Compound, Symmetry, System, Method, Result
magnesium metatitanate (MgTiO3), Pm-3m, -, MACE-MPA-0 (machine-learned potential), lowest optical phonon at the zone centre (negative if imaginary) -212.4 cm⁻¹
In3ScN4, P3m1, -, PBEsol, lowest optical phonon at the zone centre (negative if imaginary) 65.14 cm⁻¹
Al3In, Pm-3m, -0.75% equibiaxial strain in (111), PBE, lowest optical phonon at the zone centre (negative if imaginary) 78.67 cm⁻¹
CrMoN2, P3m1, -, SevenNet-0 (machine-learned potential), lowest optical phonon at the zone centre (negative if imaginary) 50.41 cm⁻¹
PbZnSe2, P3m1, -, LDA, lowest optical phonon at the zone centre (negative if imaginary) 20.91 cm⁻¹
InGaPSb, P3m1, -2% biaxial strain in the (0001) plane, PBE, lowest optical phonon at the zone centre (negative if imaginary) 36.37 cm⁻¹
ZnSnSe2, Pm, -, PBEsol, lowest optical phonon at the zone centre (negative if imaginary) 57.29 cm⁻¹
ScInAl2O6, R3, -, SevenNet-l3i5 (machine-learned potential), lowest optical phonon at the zone centre (negative if imaginary) 167.5 cm⁻¹
KCaCO3F, P-6m2, -1.2% equibiaxial strain in (0001), PBEsol, lowest optical phonon at the zone centre (negative if imaginary) 122.8 cm⁻¹; mean electronic relative permittivity 2.477; long-wavelength refractive index (mean over directions) 1.574; birefringence (extraordinary less ordinary index) -0.132
In3GaSe2S2, R3m, -, MACE-MPA-0+D3(BJ) (machine-learned potential), lowest optical phonon at the zone centre (negative if imaginary) 23.82 cm⁻¹
gray As, R-3m, -, r2SCAN+rVV10, lowest optical phonon at the zone centre (negative if imaginary) 195.2 cm⁻¹
YAl2N3, Immm, -, r²SCAN, lowest optical phonon at the zone centre (negative if imaginary) -244.9 cm⁻¹
Cd5S2Se2Te, I-4m2, -1.5% [001] uniaxial strain, PBEsol, lowest optical phonon at the zone centre (negative if imaginary) 29.38 cm⁻¹
La2TiScO6, R-3, -, SevenNet-l3i5 (machine-learned potential), lowest optical phonon at the zone centre (negative if imaginary) -37.71 cm⁻¹
Al5PAs4, I-4, -, PET-OMat-S+D3(BJ) (machine-learned potential), lowest optical phonon at the zone centre (negative if imaginary) 111.2 cm⁻¹
BaSe3, P-421m, -, vdW-DF-cx, lowest optical phonon at the zone centre (negative if imaginary) 61.35 cm⁻¹